Simulation summary

monoclinic Cd3UO6 [P2_1/c], species: H2O by r2SCAN → energy given off on taking up H2O 0.79 eV per molecule, mass that the first step takes up as H2O 5.4 %